Calculations on Ba1 Nd2 O5 Zn1 (I4/mcm) with B3LYP yield a total (electronic + ionic) dielectric constant of 30.0. In the lab, Ba1 Nd2 O5 Zn1 (I4/mcm) shows a static permittivity of 22.6 (ceramic, at 8.9 GHz).